DFT results

According to r2SCAN, NiCuZn2 (Pmmn, No. 59) has a mean net atomic charge of Ni from Bader analysis of -0.27 e, a mean net atomic charge of Cu from Bader analysis of -0.12 e and a mean net atomic charge of Zn from Bader analysis of 0.19 e.
According to r²SCAN+U, Fe4(OH)12·H2O (P1) has an average volume per atom of 7.3 Å^3/atom.